Computed values

With r2SCAN, we obtain for Ca₂Pd₃Bi (space group R3̄m) an a-axis length of 5.688 Å and a lattice parameter c of 13.57 Å.

With r2SCAN, we obtain for a Sb-for-Sn substitution in Zr₆IrSn₂ (space group P6̄2m) (substituted fraction x = 1/6) an a-axis length of 7.989 Å, a lattice parameter c of 3.581 Å, an average of the 9 shortest interatomic distances from the doping site of 3.013 Å and a ΔV/V (per-atom volumes) of -0.096 %.

Calculations on MgYGe (space group I4/mmm) with r2SCAN yield an a-axis length of 4.181 Å, a lattice parameter c of 15.26 Å, a crystal density of 4.627 g/cm^3, a mean nearest-neighbour (NN) spacing of 2.950 Å and a shortest interatomic distance of 2.933 Å.

With r2SCAN, we obtain for InAlAsSb (space group Pm) an a-axis length of 7.508 Å, a cell parameter along the b axis of 4.337 Å and a lattice parameter c of 10.61 Å.

Calculations on Cl substituting for S in Y6ZnTe3S2 (space group C2/m) (1 in 6) with r2SCAN yield an a-axis length of 7.174 Å, a cell parameter along the b axis of 12.40 Å, a lattice parameter c of 7.414 Å, an average of the 6 shortest interatomic distances from the doping site of 2.959 Å and a ΔV/V (per-atom volumes) of 0.392 %.

Calculations on a Ga-for-Ge substitution in In₂Ge₂O₇ (space group Fd3̄m) (substituted fraction x = 1/8) with r2SCAN yield an a-axis length of 9.761 Å, an average of the 6 shortest interatomic distances from the doping site of 1.961 Å and a ΔV/V (per-atom volumes) of 0.692 %.

With r2SCAN, we obtain for a Zn-for-In substitution in SrPtAuIn (space group R3m) (substituted fraction x = 1/8) an a-axis length of 4.648 Å, a lattice parameter c of 15.66 Å, an average of the 6 shortest interatomic distances from the doping site of 2.677 Å and a ΔV/V (per-atom volumes) of -0.999 %.

Calculations on a Co-for-Mn substitution in MnNi₃ (space group P6₃/mmc) (substituted fraction x = 1/6) with r2SCAN yield an a-axis length of 5.015 Å, a lattice parameter c of 4.079 Å, an average of the 12 shortest interatomic distances from the doping site of 2.485 Å and a ΔV/V (per-atom volumes) of -1.302 %.

Calculations on Be₂CdZn₂Se₅ (space group R3m) with r2SCAN yield an a-axis length of 3.915 Å and a lattice parameter c of 48.79 Å.

Calculations on ordered Fe₂Ga₀.₅Al₂.₅ (space group P4/mmm) with PBEsol yield an a-axis length of 2.915 Å and a lattice parameter c of 14.41 Å.

With r2SCAN, we obtain for Ti₆CuTe₂ (space group P6̄2m) an a-axis length of 7.110 Å, a lattice parameter c of 3.621 Å, a crystal density of 6.348 g/cm^3, a mean nearest-neighbour (NN) spacing of 2.659 Å and an average distance d_avg from Te to the 9 nearest atoms of 2.813 Å.

Calculations on a Si-for-Se substitution in wurtzite MgSe (substituted fraction x = 1/36) with r2SCAN yield an a-axis length of 4.233 Å, a lattice parameter c of 6.808 Å, an average of the 4 shortest interatomic distances from the doping site of 2.674 Å and a ΔV/V (per-atom volumes) of 0.408 %.

With HSE06, we obtain for LiPoO₂Br (space group P2₁/m) an a-axis length of 6.384 Å, a cell parameter along the b axis of 4.085 Å, a lattice parameter c of 7.200 Å, a crystal density of 5.799 g/cm^3, a mean nearest-neighbour (NN) spacing of 2.135 Å and an angle β between the conventional lattice vectors a and c of 90.80 degrees.

Calculations on Sn₃Se₄ (space group R3̄m) with r²SCAN+rVV10 yield an a-axis length of 4.040 Å, a lattice parameter c of 39.27 Å, a crystal density of 6.030 g/cm^3, a mean nearest-neighbour (NN) spacing of 2.800 Å and a mean spacing of neighbouring layers of 13.09 Å.

With PBEsol, we obtain for a Br-for-F substitution (site 2 of 6) in Ba₂TiOF₆ (space group Cc) (substituted fraction x = 1/24) an a-axis length of 11.48 Å, a cell parameter along the b axis of 9.539 Å, a lattice parameter c of 7.219 Å, an average distance from the dopant site to its nearest neighbor of 2.490 Å and a ΔV/V (per-atom volumes) of 4.123 %.

Calculations on Y₃GaN (space group Pm3̄m) with r2SCAN yield an a-axis length of 4.736 Å.